With LAK, we obtain for CsInS2 in R-3m (remark: doubtful) a harmonic mean of the directional hole effective masses of 0.831 m_0.
Calculations on Al5CoNbRu5 in I-4m2 (under 9 GPa pressure) with GGA-PBEsol yield a density of electronic states g(E) within roughly 0.4 eV on either side of the Fermi level of 0.555 states/eV per atom.